Calculated properties

1. diffusion of the Al vacancy along the coincidence interface of CoAl(110) with Si-terminated 3C-SiC(111), matched at 8:11 surface cells, rotated by 12.4°, SiC strained by 3.1% and -3.3%: RPBE (remark: the same calculation in r2SCAN missed its lab check; an idealized interface; the host has moments that may be an artifact; not relaxed in its magnetic state; the interface was relaxed in a higher electronic state) segregation energy relative to the same defect in bulk CoAl (negative = favourable) -0.82 eV